Computed values

Q: What does r²SCAN+rVV10 give for Tl₃CrNp₂Te₆ (space group C2/m, monoclinic)?
A: The DOS(EF) (with SOC) is 0.16 per eV per atom.

Task: estimate the r²SCAN result for TiPdCu₄ (space group F4̄3m, cubic).
Answer: wavelength of the dip in R(λ) 670 nm and R at the reflectance dip 50 %

Q: What does r²SCAN give for Zr₆Os₇Ga₁₆ (space group Fm3̄m, cubic)?
A: The volume is 16 Å^3/atom.

Task: estimate the r²SCAN result for Mg₂Co₂Al (space group Immm, orthorhombic).
Answer: ⟨q_Bader⟩(Mg) 1.55 e, ⟨q_Bader⟩(Co) -2.08 e and ⟨q_Bader⟩(Al) 1.06 e

Task: estimate the r²SCAN+rVV10 result for ErH₂Cl (space group P3̄m1, trigonal).
Answer: electric field gradient Vzz at Cl 0.31 ×10²¹ V/m², chlorine electric field gradient (EFG) asymmetry parameter 0.00, size of the Cl NMR quadrupolar coupling CQ 0.613 MHz and position of the highest-frequency peak in the chlorine NQR spectrum 0.307 MHz

Q: What does HSE give for NiBr₃ (space group R3̄, rhombohedral)?
A: The calculated band gap in one spin channel is 3.20 eV.

Task: estimate the r²SCAN result for K3Ba2OsO6 (space group C2/m).
Answer: electron band mass 3.80 m0

Q: What does r²SCAN+rVV10 give for USb₂S₆ (space group C2/m, monoclinic)?
A: The formation energy per atom is -0.7 eV per atom.

Q: What does r²SCAN shifted to the HSE06 gap give for WTe₃O₁₂ (space group P2, monoclinic)?
A: The absorption threshold for vertical transitions at α = 1 μm⁻¹ is 4.01 eV, the calculated energy difference ΔE (absorption onset minus band gap) is 0.50 eV, the absorption threshold for vertical transitions at α = 10 μm⁻¹ is 4.67 eV, the direct absorption coefficient at 589 nm is 0.00 per μm and the ideal solar cell efficiency for a 0.5 μm thick absorber with direct absorption only is 0.2 %.

Q: What does r²SCAN give for Ce₂OsN₃ (space group Immm, orthorhombic)?
A: The ⟨q_Bader⟩(Ce) is 1.89 e, the ⟨q_Bader⟩(Os) is 0.74 e and the ⟨q_Bader⟩(N) is -1.50 e.

Q: What does r²SCAN give for La₂Ru₂Sn (space group C2/c, monoclinic)?
A: The formation energy per atom is -0.5 eV per atom.

Task: estimate the r²SCAN result for Y₃MnAlS₇ (space group P6₃, hexagonal).
Answer: Y 4d orbital occupancy per atom 1.7, Mn 3d orbital occupancy per atom 5.3, occupied Mn 3d band center relative to the valence band maximum -2.72 eV, Al 3p orbital occupancy per atom 1.6, S 3p orbital occupancy per atom 4.8 and occupied S 3p band center relative to the valence band maximum -2.87 eV

Q: What does r²SCAN with spin–orbit coupling give for YIn₂GaS₆ (space group C2/c, monoclinic)?
A: The valence-band spin splitting is 0.00 meV, the VB spin-splitting coefficient α is 0.00 eV Å, the conduction-band spin splitting is 0.00 meV and the spin-splitting coefficient αCB is 0.00 eV Å.

Q: What does r²SCAN give for BiInAl₂S₆ (space group C2/c, monoclinic)?
A: The ⟨q_Bader⟩(Bi) is 1.43 e, the ⟨q_Bader⟩(In) is 1.49 e, the ⟨q_Bader⟩(Al) is 2.35 e and the ⟨q_Bader⟩(S) is -1.27 e.

Task: estimate the r²SCAN result for KAl3Si3O10(OH)2 (space group Cc).
Answer: b-axis electron effective mass 0.47 m0, electron mass 7° off the a-axis 0.48 m0 and electron effective mass at 7° from the normal to the ab plane 0.54 m0

Task: estimate the r²SCAN result for NiCuGa₆ (space group Cmmm, orthorhombic).
Answer: imaginary dielectric function ε2 (interband only) at 0.5 eV 62, imaginary dielectric function ε2 (interband only) at 0.75 eV 43, imaginary dielectric function ε2 (interband only) at 1 eV 31, imaginary dielectric function ε2 (interband only) at 1.25 eV 30, imaginary dielectric function ε2 (interband only) at 1.5 eV 31 and imaginary dielectric function ε2 (interband only) at 2 eV 36

Q: What does r²SCAN give for La₅Ir₂Ag₂ (space group Cmce, orthorhombic)?
A: The DOS(EF) (with SOC) is 1.02 per eV per atom.

Task: estimate the r²SCAN+rVV10 result for Rh(NH₃)₃Cl₃ (space group P2₁/m, monoclinic).
Answer: bandgap pressure coefficient αP -29.8 meV/GPa, calculated band gap volume deformation potential 0.49 eV, calculated change in the smallest direct energy gap per unit volumetric strain 0.23 eV and bulk modulus B 16.5 GPa

Q: What does r²SCAN give for AlF₃ (space group Cmcm, orthorhombic)?
A: The B/G ratio is 0.75, the compressional wave velocity is 7.00 km/s, the S-wave velocity VS is 4.85 km/s, the average sound velocity is 5.28 km/s, the Debye temperature is 683 K and the minimum lattice thermal conductivity is 1.8 W/(m K).

Task: estimate the r²SCAN+rVV10 result for Sn₃Sb₂Te (space group Fddd, orthorhombic).
Answer: electronic DOS at the Fermi energy 0.46 per eV per atom

Q: What does r²SCAN+rVV10 give for UZr₂Se₆ (space group P3̄1m, trigonal)?
A: The energy above hull (E_hull) is 35 meV per atom, the E_coh is 5.31 eV per atom, the density is 6.03 g/cm3 and the energy of formation including the spin-orbit interaction is -1.521 eV per atom.

Task: estimate the r²SCAN result for NbFeAl (space group Imma, orthorhombic).
Answer: ρλ along the worst axis 30.4 ×10⁻¹⁶ Ω m²

Q: What does r²SCAN+rVV10 give for Co2VTe3 (space group P21/m)?
A: The volume is 22 Å^3/atom.

Task: estimate the r²SCAN result for RbLi(NO3)2 (space group C2/c).
Answer: formation energy per atom -1.0 eV per atom

Task: estimate the r²SCAN+rVV10 shifted to the HSE06 gap result for Cs₂Tb₂HfTe₆ (space group C2/m, monoclinic).
Answer: static refractive index n(0) 2.61, high-frequency dielectric constant ε∞ 6.79, refractive index at 589 nm 3.24, birefringence in the long-wavelength limit 0.274, double refraction for 589 nm light 0.826 and absorption threshold for vertical transitions at α = 1 μm⁻¹ 2.20 eV

Q: What does r²SCAN give for LaY₄P₅ (space group Immm, orthorhombic) (remark: metallic, and in good metals electrons carry most of the heat)?
A: The B/G ratio is 1.45, the compressional wave velocity is 6.06 km/s, the S-wave velocity VS is 3.63 km/s, the average sound velocity is 4.02 km/s, the Debye temperature is 415 K and the minimum lattice thermal conductivity is 0.89 W/(m K).

Task: estimate the r²SCAN result for Y11Au4Al9 (space group Cmmm).
Answer: DOS(EF) (with SOC) 0.50 per eV per atom

Task: estimate the r²SCAN+rVV10 result for PbBi₄S₇ (space group Cm, monoclinic).
Answer: Bi–S nearest-neighbor distance 2.68 Å and Pb–S nearest-neighbor distance 2.79 Å

Task: estimate the r²SCAN+rVV10 shifted to the HSE06 gap result for YInS3 (space group P21/m).
Answer: refractive index along the b axis at 589 nm 2.39, principal refractive index at 589 nm (axis inclined 27° to c) 2.40 and refractive index n at 14° from [100] (λ = 589 nm) 2.45

Q: What does r²SCAN+rVV10 give for C8H8CuF6N4Sb (space group P-1)?
A: The calculated lowest direct bandgap including spin-orbit interaction is 1.78 eV.

Task: estimate the r²SCAN result for NdCuSi (space group P6₃/mmc, hexagonal).
Answer: volume-specific absorption cross-section σ_abs/V of a small sphere in H₂O (400–700 nm) 19 μm²/μm³ and volume-specific absorption cross-section σ_abs/V of a small sphere in H₂O (700–1350 nm) 6.1 μm²/μm³

Q: What does r²SCAN+rVV10 give for Ac₅Np₂S₁₂ (space group C2/m, monoclinic)?
A: The Np–S nearest-neighbor distance is 2.60 Å and the Ac–S nearest-neighbor distance is 2.95 Å.